Calculated properties

According to HSE06 + Boltzmann transport with a constant mean free path, Lu7 Pd2 Te2 (Imm2) (r2SCAN structure, axes a < c < b) (remark: the same calculation in r2SCAN missed its lab check; so anisotropic that a polycrystal's value can lie far from the mean) has an apparent carrier density 1/(e·abs(⟨R_H⟩)) at 295 K of 1.84 ×10²² cm⁻³ and a μ_H/λ at 295 K (mean free path λ in nm) of 1.18 cm2/V·s. At the HSE06 on r²SCAN geometries level, an extra Ni atom in hydrogenated amorphous silicon carbonitride (SiCN:H) with 39% H (charge 0, mean over cells) (remark: not checked against measurements; the glass is a bond-switching model) shows an energy barrier to migrate 10 Å from the most stable site of 1.78 eV. At the r²SCAN on HSE06 geometries level, Cr_Ti in anatase (TiO2) (charge -1, spin 3/2, about D2d symmetry, nucleus: Ti with 6 O at 1.90 to 2.01 Å, 3.01 Å from the atom with the most spin, mean of 4 alike) (remark: hardly checked against measurements for such a metal; in a test radical the isotropic part was over 25% off the all-electron value) shows an isotropic HFCC of titanium-47 of -1.27 MHz and an axial component of the ⁴⁷Ti hyperfine tensor, (A∥ − a_iso)/2 of -0.17 MHz. According to PBEsol ΔSCF on r²SCAN+rVV10 geometries, a Si atom (in BrSi; bonded to Br, and to 4 Co of the surface) of reacted SiBr4 (split into BrSi (on Co) and 3 × Br (on Co)) on clean Co(0001) surface (coverage 1.19 per nm²) (remark: its lab check passed, but had no case like this; other products may be lower) has a Si 2p3/2 core-level binding energy (CLBE, Fermi-level reference, aligned to one measured peak) of 99.76 eV. At the rev-vdW-DF2 level, the band of the O-H stretch of hydrogen-bonded OH bonded to Si (the higher in wavenumber of 2 such; one mode per cell) at the reacting site before the step Ge-O-H* + Hf(NMe2)4 → Ge-O-Hf(NMe2)3* + HNMe2 (earlier: GeCl4 binds at O-H and loses Cl as HCl, then H2O replaces the grafted group's Cl with OH, releasing HCl (three times)) on α-cristobalite SiO2(101) surface with 4.9 single silanol groups per nm² (1.6 nm² cell) (remark: not checked against measurements) shows an out-of-plane IR intensity per cell of 170 km/mol. At the HISS level, Zn on Al's site next to a vacancy of Al in wurtzite AlN (P63mc) (net spin 2 μB at charge 0 and 3 μB at charge -1) (remark: the spin is unsure; may be a broken-symmetry spin state; this method missed its lab check) shows an acceptor ionization energy (-1/0) of 2.17 eV and a (-1/0) acceptor level below the conduction band of 4.45 eV. According to PBE0-D3(BJ)//ωB97X-D3(BJ), the gas-phase ion-pair formation e⁻ + Pt(CO)2(PMe3) → Pt(CO)2⁻ + PMe3⁺ + e⁻ (remark: not checked against measurements) has a thermochemical reaction threshold ΔE(0 K) of 8.05 eV. At the transition-state theory with Eckart tunneling on PW6B95-D3(BJ)//ωB97X-D3(BJ) level, the gas-phase formation of Hf(PH2)I3 and HI from HfI4 and PH3 by protonolysis (remark: the same calculation in ωB97M-V missed its lab check on rates) shows a log10 of the high-pressure-limit rate constant (cm³ molecule⁻¹ s⁻¹) at 100 °C of -31.4, a log10 of the high-pressure-limit rate constant (cm³ molecule⁻¹ s⁻¹) at 200 °C of -27.4, a log10 of the high-pressure-limit rate constant (cm³ molecule⁻¹ s⁻¹) at 300 °C of -24.7 and a log10 of the high-pressure-limit rate constant (cm³ molecule⁻¹ s⁻¹) at 400 °C of -22.8. According to HSE06 (partly with r²SCAN force constants) + T-matrix and Boltzmann transport, Co_B in cubic BN (neutral, 2 unpaired electrons, 1e20 defects/cm³) (remark: the same calculation in r2SCAN missed its lab check; leaves out scattering by the defect's spin or reorientation; rough, as its electronic state depends on the k-points; the force constants are rough) has a κ_L (300 K, defect mass perturbation only) of 400 W m-1 K-1 and a LTC at room temperature with the defect modelled solely by changes in interatomic force constants of 320 W m-1 K-1. According to r²SCAN with a full core hole, an O atom (neighbours Ga at 1.85 Å (which has 4 O), Ga at 1.87 Å (4 O), Zn at 2.00 Å (3 O), Zn at 2.43 Å (4 O); 3.48 Å from the defect) at an O vacancy (charge 0; the missing O was bonded to 2 Ga and 1 Zn; nearest metals Ga at 1.4 Å, Zn at 1.8 Å, Ga at 2.1 Å, Ga at 3.3 Å and Zn at 3.3 Å) in Ga-Zn-O in the amorphous phase (Ga:Zn at. ratio 1:1) (remark: such values missed their lab check; a learned potential made the glass) has a ΔE_onset (O K-edge XAS, relative to the same atom without the defect) of -0.47 eV and a shift in the center of gravity of the O K-edge absorption relative to the same atom without the defect of 0.17 eV. According to RPBE on r²SCAN+rVV10 geometries, lone cadmium adatom on suspended monolayer 1H-WS2 with one W and three of its coordinating S atoms missing, cut from the upper surface (remark: not checked against measurements; leaving the opening costs more) has a top-to-bottom penetration barrier (E_b) from the as-landed adsorbed state of 0.59 eV and an E_b(bottom→top) through the sheet, referenced to the landing site of 0.59 eV. At the GGA-PBEsol level, the RuO2(110)-supported Fe_6 cluster (bare support) (lowest heaped or upright form) (remark: the slab's magnetism may be an artefact) shows a min. d(Fe–Fe), intracluster of 2.26 Å, a min. distance to a surface oxygen atom of 1.85 Å, a sum of the Bader charges of the cluster atoms of 3.10 e, a Hirshfeld-partitioned net spin moment on the supported cluster of 17.1 Bohr magnetons and a cluster–substrate binding energy excluding the relaxation of the detached cluster (positive = bound) of 13.51 eV. According to LC-ωPBE-D3(BJ)/SMD//B3LYP-D4, the aqueous HCl etching step breaking the Ti-N bond of Ti(NH2)3-NHTi(NH2)3 (cluster model of nitrogen-rich titanium nitride) (3 further explicit waters, etchant at 1 mol/L, its parts already together, direct path with no adduct) (remark: this method missed its lab check; the metal has fewer neighbors than in many solids, so may react far more easily than its film; the metal may hold too few waters; ωB97M-V's barriers on metals are below measured ones; forms with a further bridge, which can be much lower, were left out) has a free energy of activation ΔG_act (25 °C, max. rise from reactants or any prior minimum) of 74.0 kJ/mol and a log₁₀(k_TST/s⁻¹) per bond (25 °C, [preassociated etchant] = 1 M) of -0.2. According to PBE0-D3(BJ)/SMD//B3LYP-D4 with 12 explicit outer waters, the aqueous half-reaction [TiF(OH)4(H2O)]⁻ + H⁺ + e⁻ → [TiF(OH)3(H2O)2]⁻ (remark: the method's mean absolute error on like measurements is 0.19 V) has a standard half-cell reduction potential versus SHE of -0.43 V. According to optB88-vdW//rev-vdW-DF2, CH3CH(CH3)OH adsorbed on the Ru(0001) surface with 1.9 preadsorbed Cp ligands per nm² (1.59 nm² cell) (remark: the same calculation in rev-vdW-DF2 missed its lab check on clean surfaces; the clean surface's cell may differ in width) has a ΔE_ads relative to the clean surface (positive = weaker adsorption) of 0.16 eV. At the RPBE//rev-vdW-DF2 level, the reaction Al(CH3CH(CH2)CH3)(EtCp)* → Al(CH3CH(CH2)CH3)* + (EtCp)* on Al-terminated NiAl(100) (remark: this method puts whole depositions too far uphill; an adsorbate's ring lies on the surface, and has nearly left its metal) shows a surface reaction energy ΔE, each adsorbate in its own cell of -1.50 eV. According to r²SCAN, carbon trapped by the boron vacancy in B2 Hf1 (P6/mmm) (C next to 3 B) has an energy quantum of the softest of the three localised carbon vibrations with the host held fixed of 59 meV, a second-lowest of the three local vibrational mode energies of C (host atoms fixed) of 71 meV and a highest vibrational mode energy ħω of C (host atoms fixed) of 71 meV. At the r²SCAN level, a Ga atom (bonded to 4 O; 3.59 Å from the defect) at interstitial H (charge -1; as H on metal; nearest metals Ga at 1.7 Å, Ga at 1.8 Å, Ga at 2.6 Å, Ga at 2.9 Å and Ga at 3.2 Å) in amorphous Ga2O3 (remark: not checked against measurements; a learned potential made the glass; usually not the lowest form at this charge; without the cell's charged background, about 0.2 eV higher per unit of positive charge; with the core hole its sign may differ) shows an initial-state ΔBE(Ga 1s) vs. the Ga mean in the defect-free film of -0.24 eV and an initial-state contribution to the Ga 1s binding energy shift, referenced to the same atom with no defect present of 0.01 eV. At the LAK on r²SCAN geometries level, a Zn atom (neighbours O at 1.93, 2.03, 2.31 and 2.31 Å; H at 1.61 Å; nearest metal In at 3.16 Å; 1.61 Å from the defect) at an O vacancy with one H 3.5 Å away (charge -1; as H on metal; the missing O was bonded to 3 In and 1 Zn; the metals nearest to the vacant site are In at 1.9 Å, In at 2.2 Å, In at 2.2 Å, In at 2.4 Å and Zn at 2.9 Å) in non-crystalline In–Ga–Zn oxide with [In]:[Ga]:[Zn] = 4:2:3 (remark: such values missed their lab check; a learned potential made the glass; it may ionize in a larger cell; metals trap two of the electrons, and in HSE06 such forms are almost never as stable as charge +1) shows a ⁶⁷Zn C_Q of 26.3 MHz and a quadrupolar asymmetry parameter η_Q of 0.26. At the LAK on r²SCAN geometries level, an In atom (bonded to 5 O at 2.06 to 2.30 Å) in amorphous In-Ga-Zn oxide (In:Ga:Zn = 2:1:3) (defect-free, quenched sample 4) (remark: such values missed their lab check, which had only other elements; a learned potential made the glass) shows a C_Q (e²qQ/h) of ¹¹⁵In of -257 MHz. At the PBEsol on HSE06 geometries level, the model's 2 O atoms bonded to two Al and one Zn in the amorphous Al2O3 in a stack of amorphous InGaZnO4 capped with amorphous Al2O3 (remark: atoms' shifts narrowly missed their lab check; one small model of the interface) shows a mean initial-state O 1s core-level shift (CLS), referenced to the average BE inside the a-Al2O3 of 0.14 eV, a lowest initial-state O 1s BE shift with respect to the average line position inside the a-Al2O3 of 0.03 eV and a maximum O 1s binding-energy shift in the initial-state approximation, referenced to the mean in the amorphous Al2O3 interior of 0.25 eV. According to r²SCAN, an In atom (bonded to 5 O; 3.75 Å from the defect) at an O vacancy holding one H (charge +1; as H on metal; the missing O was bonded to 4 In; nearest metals In at 2.0 Å, In at 2.2 Å, In at 2.2 Å, In at 2.3 Å and Ga at 3.3 Å) in amorphous In-Ga-Zn oxide (In:Ga:Zn = 3:2:1) (remark: not checked against measurements; a learned potential made the glass; without the cell's charged background, about 0.2 eV higher per unit of positive charge; with the core hole its sign may differ) has an initial-state ΔBE(In 1s) vs. the In mean in the defect-free film of -0.11 eV and an initial-state contribution to the In 1s binding energy shift, referenced to the same atom with no defect present of 0.14 eV. At the ωB97M-V/SMD//B3LYP-D4 with no outer waters level, the aqueous [La(HSO4)(H2O)7]²⁺ ion (square antiprismatic, singlet, ligand bound by 1 sulfuryl O, protonated at sulfuryl O; ligand, in any protonation state: sulfate) shows an IAO charge on La of 1.79 e, an intrinsic atomic orbital charge on the hydrogen sulfate ligand of -0.82 e, an average IAO charge per water ligand of 0.15 e and a most positive H atomic charge (IAO) of 0.436 e. According to LAK ΔSCF on r²SCAN geometries, a Zn atom (neighbours O at 1.92, 2.00 and 2.12 Å; H at 1.63 Å; nearest metal Ga at 2.93 Å; 1.64 Å from the defect) at an O vacancy with one H 3.8 Å away (charge -1; as H on metal; the missing O was bonded to 1 In, 1 Ga and 2 Zn; the metals nearest to the vacant site are Zn at 1.6 Å, In at 1.6 Å, Zn at 2.1 Å, Zn at 2.4 Å and Ga at 2.9 Å) in non-crystalline In–Ga–Zn oxide with [In]:[Ga]:[Zn] = 1:1:4 (remark: not checked against measurements; a learned potential made the glass; it may ionize in a larger cell; metals trap two of the electrons, and in HSE06 such forms are almost never as stable as charge +1; without the cell's charged background, about 0.2 eV higher per unit of positive charge) has a Zn 2p binding energy relative to the average for zinc in the defect-free film of 0.62 eV.